Ti-doped polar orthorhombic Hf0.5Zr0.5O2 (Pca2₁) with Ti on 12.5% of cation sites, (111) growth plane, -2% biaxial strain, disorder represented by a single quasi-random Hf14Zr14Ti4O64 supercell | DFT (PBEsol) (remark: not checked against measurements) | mean static dielectric constant at fixed strain: 26.3 | out-of-plane static relative permittivity of the film, strain-clamped: 28.1 | mean optical dielectric constant: 5.63 | κ along the long axis a (static, fixed strain): 23.1 | strain-clamped static dielectric constant εbb: 28.5 | κ along the polar axis c (static, fixed strain): 27.2
tetragonal (P42/nmc) ZrO2 with Si on 3.12% of the cation sites and Sn on 3.12% of the cation sites, stress-free, one quasi-random Zr30SiSnO64 cell | DFT (r2SCAN) (remark: the same calculation in r2SCAN+rVV10 missed its lab check) | mean static dielectric constant at fixed strain: 51.0 | ε_min^S (static, smallest principal value): 18.8 | ε2^S (static, ε1^S ≤ ε2^S ≤ ε3^S, principal values): 64.6 | largest eigenvalue of the static dielectric tensor at fixed strain: 69.7
monoclinic (P21/c) Hf0.5Zr0.5O2 with N on 3.12% of the anion sites and compensating vacancies on 1.56% of the O sites, clamped to the polar phase's (111) plane at -2% biaxial strain, in its own lowest orientation, one quasi-random Hf16Zr16O61N2 cell | DFT (r2SCAN) (remark: not checked against measurements; the monoclinic phase is strongly distorted) | mean static dielectric constant at fixed strain: 21.5 | static permittivity normal to the film at fixed strain, with its long axis at about 55° to the film's normal, its twofold axis at about 55° to the film's normal and the normal within its acute angle: 20.5 | mean optical dielectric constant: 4.78 | ε_min^S (static, smallest principal value): 16.4 | ε2^S (static, ε1^S ≤ ε2^S ≤ ε3^S, principal values): 21.5 | largest eigenvalue of the static dielectric tensor at fixed strain: 26.5
Y+V co-substituted ZrO2 with the tetragonal P42/nmc structure (cation-site fractions: 6.25% Y, 6.25% V), zero stress, one Zr28Y2V2O64 special quasirandom structure (SQS) | DFT (PBEsol) (remark: the same calculation in r2SCAN+rVV10 missed its lab check) | mean static dielectric constant at fixed strain: 39.8 | ε_min^S (static, smallest principal value): 25.1 | ε2^S (static, ε1^S ≤ ε2^S ≤ ε3^S, principal values): 44.3 | largest eigenvalue of the static dielectric tensor at fixed strain: 50.0
rutile TiO2 with 1 Bi for Ti and 1 F for O in 16 formula units, lowest arrangement found, stress-free, space group Fmm2, the ideal rutile cell's axes a ≤ b, single domain at 0 K and fixed strain | DFT (LDA) (remark: the same calculation in r2SCAN+rVV10 missed its lab check; the rutile cell can't hold a distortion that may lower it; a very soft mode makes the permittivity uncertain along one axis; functionals disagree on whether it's polar; the cell is polar, so this may be a frozen ferroelectric's response; undoped rutile TiO2 comes out much too soft) | ⟨εs⟩: 324 | static k-value in the a direction: 151 | static dielectric tensor component εbb: 151 | total (ionic + electronic) dielectric constant in the c direction: 670
monoclinic (P21/c) Hf0.5Zr0.5O2 with Li on 6.25% of the cation sites and compensating vacancies on 4.69% of the O sites, stress-free, one quasi-random Hf15Zr15Li2O61 cell | hybrid DFT (HSE06) | mean static dielectric constant at fixed strain: 17.4 | ε_min^S (static, smallest principal value): 15.3 | ε2^S (static, ε1^S ≤ ε2^S ≤ ε3^S, principal values): 18.1 | largest eigenvalue of the static dielectric tensor at fixed strain: 18.8
ZrO2:Tb (18.8 cat%) in the monoclinic P21/c phase with compensating V_O on 4.69% of sites, zero stress, one Zr26Tb6O61 special quasirandom structure (SQS) | r²SCAN+rVV10 | mean static dielectric constant at fixed strain: 19.0 | ε_min^S (static, smallest principal value): 16.7 | ε2^S (static, ε1^S ≤ ε2^S ≤ ε3^S, principal values): 19.6 | largest eigenvalue of the static dielectric tensor at fixed strain: 20.6
Hf0.5Zr0.5O2 (polar orthorhombic, No. 29) doped with Al on 3.12% of cation sites and H on 1.56% of anion sites, zero stress, one Zr16Hf15AlO63H special quasirandom structure (SQS) | DFT (LDA) | mean static dielectric constant at fixed strain: 22.6 | κ along the long axis a (static, fixed strain): 19.8 | strain-clamped static dielectric constant εbb: 24.9 | κ along the polar axis c (static, fixed strain): 23.2